DFT results

Q: What does HSE06-D3(BJ)//r2SCAN+rVV10 give for an inhibitor layer of trichloro(propyl)silane (bound by Si(nPr)Cl3 + H* → SiC3H7Cl2* + HCl) on amorphous Al2O3 film surface with an areal OH density of 7.2/nm² (1.11 nm² cell) (remark: r2SCAN+rVV10 missed its lab check on layers' densities and losses; one patch of a glass that a learned potential made; the slab has a lower form)?
A: The ΔE_rxn per added molecule, 0 → 0.9 nm⁻² is -1.22 eV, the ΔE_rxn per added molecule, 0.9 → 1.8 nm⁻² is -1.16 eV, the ΔE_rxn per added molecule, 1.8 → 2.7 nm⁻² is -0.84 eV and the ΔE_rxn per added molecule, 2.7 → 3.6 nm⁻² is 0.00 eV.

Q: What does optB88-vdW//r2SCAN+rVV10 give for an inhibitor layer of benzotriazole (bound by benzotriazole + OH* → C6H4N3* + H2O) on amorphous SiO2 film surface with an areal OH density of 4.1/nm² (1.45 nm² cell) (remark: r2SCAN+rVV10 missed its lab check on layers' densities and losses; one patch of a glass that a learned potential made; the full layer is unfavourable at 200 °C and 100 Pa; the slab has a lower form)?
A: The ΔE_rxn per added molecule, 1.4 → 2.1 nm⁻² is 0.36 eV and the ΔE_rxn per added molecule, 2.1 → 2.8 nm⁻² is 0.58 eV.

Q: What does r2SCAN+rVV10 on rev-vdW-DF2 geometries give for an ordered monolayer of the thiol C11H24OS (R-SH → RS* + H*, R = 11-hydroxyundecyl, H* on a surface anion) on bare monoclinic HfO2(-111) (remark: not checked against measurements; a small difference, which magnifies errors; at one density or more, protons moved, so the layer isn't quite the equation's product)?
A: The energy change per molecule added on taking the packing density from 2.29 to 4.58 per nm² (negative if energy is released) is -1.9 eV.

Task: estimate the optB88-vdW on rev-vdW-DF2 geometries result for an ordered monolayer of the amine C18H39N (R-NH2 → RNH2*, R = octadecyl) on bare Cu(100) substrate (remark: not checked against measurements; a small difference, which magnifies errors; at one density or more, not every molecule is bonded to the surface).
Answer: energy change per molecule added on taking the packing density from 4.51 to 5.26 per nm² (negative if energy is released) -2.9 eV

Q: What does r2SCAN+rVV10 give for an inhibitor layer of butanethiol (bound by BuSH → C4H9S* + ½ H2) on clean molybdenum (110) surface (1.54 nm² cell) (remark: this method missed its lab check on layers' densities and losses)?
A: The ΔE_rxn per added molecule, 3.9 → 4.6 nm⁻² is -2.48 eV, the ΔE_rxn per added molecule, 4.6 → 5.2 nm⁻² is -2.15 eV, the ΔE_rxn per added molecule, 5.2 → 5.9 nm⁻² is -2.35 eV and the ΔE_rxn per added molecule, 5.9 → 6.5 nm⁻² is -0.08 eV.